Calculated properties

Formula  Space group  System  Method  Result
BaSrHf2O6  Fm-3m  -  HSE03  computed band gap Eg 4.93 eV
K2Mn6O13  C2/m, monoclinic  -  PBE+U  atomic volume 12.4 A^3/atom
TaNbAs2P2  Cm  +3% uniaxial strain along [001], other dimensions held  GGA-PBEsol  computed band gap Eg 0.00 eV
HfMn6Sn6  P6/mmm  spins alternating (0001) planes  GGA-PBEsol  total magnetic moment per atom 0.00 Bohr magnetons per atom